With transition-state theory on optB88-vdW//r²SCAN+rVV10 (no better than guessing on published processes), we obtain for the initial uptake of methoxo(methyl)bis(methylcyclopentadienyl)hafnium after the inhibitor butanethiol (100 Pa; a layer with a one-molecule gap in each cell wherever it stays) on clean copper (111) versus OH-terminated amorphous HfO2 (6.7 OH/nm²) (P_prec = 10 Pa) (remark: r2SCAN+rVV10 missed its lab check on sticking probabilities; first steps on ideal surfaces, not a film's selectivity; one patch of a glass that a learned potential made; this approach missed its lab check on selectivity; uptake on Cu(111) is rough; uptake on HfO2 may be too low) a log10(R_Cu(111)/R_HfO2) for uptake at 150 °C of -28.4.